Computed values

TiZn3 (P63/mmc) | r²SCAN | Drude plasma energy ħΩ_p: 3.72 eV | RMS Fermi velocity: 4.01 ×10⁵ m/s | ρλ: 16.1 ×10⁻¹⁶ Ω m² | smallest principal plasma frequency: 3.70 eV | maximum plasma frequency: 3.73 eV | product of bulk resistivity and mean free path (ρ_0λ) along the optimal axis: 13.7 ×10⁻¹⁶ Ω m²
HfTi2IrAu2Al3 (Amm2) | r²SCAN | C44: 50.5 GPa | C55: 101 GPa | C66: 90.9 GPa